Compound & Space group & Method & Volume [Å^3/atom] \\
\hline
PbSn2Se2Te & P3m1 & DFT (r2SCAN) & 29.9 \\
ZrSc₃ & Pmmn & MACE-MPA-0 (machine-learned potential) & 23.4 \\